Simulation summary

Sn$_{2}$YO$_{3}$F (#44) was studied in HSE06, where its theoretical direct band gap equals 2.39 eV and its theoretical SOC-corrected band gap equals 1.53 eV.

The (001) face of Bi$_{9}$Co$_{2}$La$_{9}$ (#139) was studied in PBEsol, where its surface energy per unit area equals 0.6 J m⁻².

Within r2SCAN+rVV10, SnCuSbS$_{4}$ (#62) is found to have a total magnetic moment per atom of 0.0 μB/atom.

The (100) surface of TiAg7 (Fm-3m) was studied in r²SCAN, where its surface energy per unit area equals 1.0 J m⁻².

Ru$_{5}$Mg (#57) (spin-restricted) was studied in r²SCAN, where its ρ equals 9.77 g cm⁻³, its E$_{coh}$ equals 5.44 eV per atom and its density of states at the Fermi level equals 0.778 per eV per atom.

Ga3C (C2) was studied in r²SCAN, where its ρ equals 5.86 g cm⁻³, its formation energy with respect to competing phases equals 116 meV/atom, its E$_{coh}$ equals 3.92 eV per atom and its density of states at the Fermi level equals 0.11 per eV per atom.

In$_{2}$GeO$_{2}$ (#10) was studied in r²SCAN, where its E$_{f}$ equals -1.2 eV per atom.

The (111) face of MnTiH (#51) was studied in r²SCAN, where its surface energy per unit area equals 2.0 J m⁻².

Within r²SCAN, Ga$_{2}$Mo$_{4}$Ti (#25) is found to have a ρ of 8.95 g cm⁻³, a formation energy with respect to competing phases of 1 meV/atom, an E$_{coh}$ of 4.97 eV per atom and a density of states at the Fermi level of 0.40 per eV per atom.

Co$_{2}$V$_{4}$LiB$_{12}$ (#71) was studied in r²SCAN, where its compression modulus equals 273 GPa.

Cu2Sn3SiN4 (P-421m) was studied in r2SCAN+rVV10, where its E$_{f}$ equals -0.2 eV per atom.

Within r²SCAN, Fe$_{2}$SiO$_{4}$ (iron orthosilicate) (#160) (remark: not an altermagnet) is found to have a current spin polarization along the optimal direction of 0.00 %, a maximal altermagnetic spin-splitting energy of 0.00 eV and an average altermagnetic spin splitting of 0.000 eV.